Simulation summary

When In₅PAsSb₃ (#160) is calculated with DFT-r2SCAN, the density of states within about 0.2 eV of the Fermi energy is 0.037 states/eV per atom. We ran DFT-r2SCAN on LaYAuGe (Amm2) and found that its density of states within about 0.2 eV of the Fermi energy is 0.545 states/eV per atom, its mean Fermi velocity ⟨vF⟩ is 3.138 10⁵ m/s, its Drude ħω_p (rms average over x, y and z) is 2.570 eV and its direction-averaged ρλ is 29.42 10⁻¹⁶ Ω m². We ran DFT-PBEsol on PtRh2Cd (Cmmm) (on the lattice of PtRh2Zn) and found that its density of states within about 0.2 eV of the Fermi energy is 0.899 states/eV per atom and its mean Fermi velocity ⟨vF⟩ is 4.331 10⁵ m/s. When TiBiTe2 (P-6m2) is calculated with TM, the density of states within about 0.2 eV of the Fermi energy is 0.656 states/eV per atom, the mean Fermi velocity ⟨vF⟩ is 4.053 10⁵ m/s, the spin polarisation of the electronic states near the Fermi level is 3.16 % and the largest local magnetic moment (spin contribution) is 0.262 Bohr magnetons. When SnCd3Se2Te2 (R3m) is calculated with DFT-HSE06, the density of states within about 0.2 eV of the Fermi energy is 0.112 states/eV per atom. We ran DFT (LDA) on NiAuLaCa (#38) and found that its density of states within about 0.2 eV of the Fermi energy is 0.677 states/eV per atom and its mean Fermi velocity ⟨vF⟩ is 4.040 10⁵ m/s. When MnCo (Pm-3m) (+2.4% biaxial strain in the (110) plane) is calculated with DFT-HSE06, the density of states within about 0.2 eV of the Fermi energy is 0.451 states/eV per atom, the spin polarisation of the electronic states near the Fermi level is -46.11 % and the largest local magnetic moment (spin contribution) is 3.994 Bohr magnetons. We ran AM05 on Ta2GaC (R3m) and found that its density of states within about 0.2 eV of the Fermi energy is 0.347 states/eV per atom and its mean Fermi velocity ⟨vF⟩ is 5.513 10⁵ m/s. When Sc4AuZn3 (P4/mmm) is calculated with HSEsol, the density of states within about 0.2 eV of the Fermi energy is 0.363 states/eV per atom. When LaCa₂Si₆ (#191) is calculated with DFT-PBEsol (remark: doubtful), the density of states within about 0.2 eV of the Fermi energy is 0.549 states/eV per atom. We ran rSCAN on ScSe (F-43m) and found that its density of states within about 0.2 eV of the Fermi energy is 0.609 states/eV per atom, its mean Fermi velocity ⟨vF⟩ is 4.458 10⁵ m/s and its energy per atom referenced to the P63/mmc structure is 357.6 meV atom⁻¹. When ZnCaSi (#194) is calculated with PBEsol+U, the density of states within about 0.2 eV of the Fermi energy is 0.246 states/eV per atom.